DFT results

Zn_Ti defect at a depth of 1.3 Å in Si-terminated C49-TiSi₂(021), a < c < b, Zn relaxes to an off-lattice position; rev-vdW-DF2 (remark: the real surface would probably be partly covered by its own adatoms); height of Zn above the clean surface's top atoms 0.02 Å; displacement of Zn from the lattice site 1.33 Å; distance from Zn to the nearest Si 2.52 Å; Bader charge of Zn 0.21 e; largest displacement of a host atom 0.30 Å